DFT results

We ran DFT-HSE06 on tetragonal AlBAs$_2$ in P-4m2, #115 (-3% biaxial strain parallel to (100), zero out-of-plane strain) and found that its calculated smallest direct gap is 0.873 eV.
We ran DFT-r2SCAN on LaYTa2O8 in C2 and found that its volume is 13.0 Å³/atom.
We ran DFT-HSE06 on cubic Mn$_2$FeAl in F-43m, #216 and found that its calculated band gap is 0.00 eV.
When orthorhombic PbAl$_2$SnO$_6$ in Amm2, #38 is calculated with OFR2 (remark: doubtful), the hole mass (harmonic mean over directions) is 1.290 m_e.
We ran DFT-HSE06 on rhombohedral Cd$_2$Zn$_2$S$_3$Te in R3m, #160 (-1% (0001) biaxial strain) and found that its calculated smallest direct gap is 0.440 eV.
When Ca2RhPt3 in R-3m is calculated with HISS, the volume is 18.2 Å³/atom.
When orthorhombic K$_2$CuAuO$_4$ in Amm2, #38 is calculated with MACE-MPA-0+D3(BJ) (machine-learned potential), the formation energy is -1.03 eV/atom.
We ran ωB97X on CaVZnF6 in P312 and found that its calculated band gap is 7.88 eV.
We ran DFT-PBEsol on trigonal CsAlBiH in P3m1, #156 (remark: doubtful) and found that its mean electronic relative permittivity is 10.04 and its long-wavelength refractive index (mean over directions) is 3.168.
When hexagonal InGaO$_3$ is calculated with DFT-HSE06, the calculated smallest direct gap is 3.531 eV. In experiments on InGaO3 (β-Ga2O3 type, C2/m), the band gap is 3.3 eV (approximate).
When hexagonal HfPtAl in P6$_3$/mmc, #194 (lattice parameters set to TiPtAl values) is calculated with DFT-HSE06, the calculated band gap is 0.00 eV.
When orthorhombic Li$_3$RhO$_4$ in Cmmm, #65 (+2% biaxial strain parallel to (010), zero out-of-plane strain) is calculated with r2SCAN+D3(BJ), the largest spin moment on one atom is 0.935 μB, the energy relative to the unstrained cell is 5.090 meV/atom and the mean in-plane stress, positive in tension is 4.496 GPa.